DFT results

HSE12 run on RhIn2 [P4/mmm], Co substituting for Rh, 1 in 8 finished: density of states within about 0.4 eV of the Fermi level = 0.355 states/eV per atom
DFT-PBEsol run on Hf₈ZrTi₃N₄ [C2/m, #12] finished: density of states within about 0.4 eV of the Fermi level = 0.624 states/eV per atom, energy of mixing from Hf2TiN and Hf2ZrN in the Immm structure = 14.42 meV/atom
BEEF-vdW run on Hf₅Se₄ [I4/m, #87], I_Se center, 1 of 12 replaced finished: density of states within about 0.4 eV of the Fermi level = 0.479 states/eV per atom
DFT-r2SCAN run on Y₂Sn₃Sb [I4₁/amd, #141], Y_Sn⁰ center (12-fold site), 24-atom simulation cell finished: density of states within about 0.4 eV of the Fermi level = 0.433 states/eV per atom
DFT-HSE06 run on LaPt₂Zn₂ [I4/mmm, #139], Au_Zn center, 1 of 10 replaced finished: density of states within about 0.4 eV of the Fermi level = 0.372 states/eV per atom
r2SCAN+SOC run on Pt2Zn3Ge2 [P63/mmc] finished: density of states within about 0.4 eV of the Fermi level = 0.270 states/eV per atom
DFT-HSE06 run on TiPt₆Sn [P4/mmm, #123], Pt_Sn⁰ center, 32-atom simulation cell finished: density of states within about 0.4 eV of the Fermi level = 0.429 states/eV per atom
DFT-HSE06 run on beta-strontium disilicide [I4₁/amd, #141], Ba_Sr center, 1 of 10 replaced finished: density of states within about 0.4 eV of the Fermi level = 0.252 states/eV per atom
DFT-HSE06 run on Pd₃NiGa₄ [R3, #146], Zn_Ga center (next to 6 Ga, 1 Ni and 6 Pd), with 6.25% zinc finished: density of states within about 0.4 eV of the Fermi level = 0.284 states/eV per atom
DFT-r2SCAN run on δ-tungsten mononitride, Sr_W center, 1 of 18 replaced finished: density of states within about 0.4 eV of the Fermi level = 0.358 states/eV per atom
r2SCAN+SOC run on Mg2YAu2 [I4/mmm] finished: density of states within about 0.4 eV of the Fermi level = 0.502 states/eV per atom
DFT-r2SCAN run on Sn₂HgSeTe₂ [C2, #5] finished: density of states within about 0.4 eV of the Fermi level = 0.367 states/eV per atom